First-principles data

1. Co6BSnPb [P42/mmc]: SevenNet-l3i5 (machine-learned potential) VRH shear modulus G 46.40 GPa, isotropic Young's modulus in the Voigt–Reuss–Hill (VRH) scheme 126.8 GPa, maximum zone-centre vibrational frequency of the computational cell 612.7 1/cm, configurational energy (F-43m ordering taken as zero) 1.110 meV per atom, Poisson's ratio (Voigt–Reuss–Hill average) 0.367, polycrystalline P-wave velocity 4.629 km s⁻¹
2. La2YIn3Te6 [C2/m]: GGA-PBEsol VRH shear modulus G 19.13 GPa, isotropic Young's modulus in the Voigt–Reuss–Hill (VRH) scheme 47.79 GPa, Poisson's ratio (Voigt–Reuss–Hill average) 0.249, polycrystalline P-wave velocity 3.090 km s⁻¹, polycrystalline transverse sound velocity 1.787 km s⁻¹, Debye characteristic temperature from elastic data 182.1 K
3. monoclinic AgSeO3 [P2_1/m, monoclinic]: r²SCAN VRH shear modulus G 36.77 GPa, isotropic Young's modulus in the Voigt–Reuss–Hill (VRH) scheme 95.64 GPa, Poisson's ratio (Voigt–Reuss–Hill average) 0.301, polycrystalline P-wave velocity 4.530 km s⁻¹, polycrystalline transverse sound velocity 2.418 km s⁻¹
4. cubic SnSr3Se [Pm-3m, cubic]: optB86b-vdW VRH shear modulus G 19.16 GPa, isotropic Young's modulus in the Voigt–Reuss–Hill (VRH) scheme 47.45 GPa, stiffness matrix element C11 82.47 GPa, stiffness matrix element C12 4.11 GPa, stiffness matrix element C44 11.34 GPa, Poisson's ratio (Voigt–Reuss–Hill average) 0.238
5. Gd4GeAsSe2 [P2/m]: PET-OMat-S (machine-learned potential) VRH shear modulus G 36.95 GPa, isotropic Young's modulus in the Voigt–Reuss–Hill (VRH) scheme 92.12 GPa, Poisson's ratio (Voigt–Reuss–Hill average) 0.247, polycrystalline P-wave velocity 3.819 km s⁻¹, polycrystalline transverse sound velocity 2.215 km s⁻¹, Debye characteristic temperature from elastic data 247.8 K
6. TaV3Ir2Co4 [Pmc21]: SevenNet-0 (machine-learned potential) VRH shear modulus G 33.81 GPa, isotropic Young's modulus in the Voigt–Reuss–Hill (VRH) scheme 96.67 GPa, maximum zone-centre vibrational frequency of the computational cell 259.6 1/cm, Poisson's ratio (Voigt–Reuss–Hill average) 0.430, polycrystalline P-wave velocity 4.762 km s⁻¹, polycrystalline transverse sound velocity 1.671 km s⁻¹
7. orthorhombic MnCrSb2O8 [Cmmm, orthorhombic]: PET-OMat-S (machine-learned potential) VRH shear modulus G 81.18 GPa, isotropic Young's modulus in the Voigt–Reuss–Hill (VRH) scheme 209.0 GPa, Poisson's ratio (Voigt–Reuss–Hill average) 0.287, polycrystalline P-wave velocity 6.880 km s⁻¹, polycrystalline transverse sound velocity 3.757 km s⁻¹, Debye characteristic temperature from elastic data 552.5 K
8. tetragonal CoAu2MgC [P4/mmm, tetragonal], lattice parameters set to MgRh2CoC values: SevenNet-l3i5 (machine-learned potential) VRH shear modulus G 69.71 GPa, isotropic Young's modulus in the Voigt–Reuss–Hill (VRH) scheme 196.6 GPa, stiffness matrix element C11 547.8 GPa, stiffness matrix element C12 279.0 GPa, stiffness matrix element C13 248.3 GPa, stiffness matrix element C33 624.5 GPa